DFT results

dissociation of adsorbed SiClN(C(CH3)(NCH(CH3)2))(CH(CH3)2) into adsorbed iPr-amd and adsorbed SiCl on Co/Si-terminated CoSi(100), iPr-amd: N,N'-diisopropylacetamidinate by RPBE//rev-vdW-DF2 -> intrinsic activation energy of the surface step, from the adsorbed reactant 0.20 eV